r2SCAN+U gives VTi₂O₄ (C2/m) a calculated density of 4.32 g/cm^3, an energy relative to the most stable decomposition products of 154 meV per atom and a DOS at EF of 0.02 per eV per atom.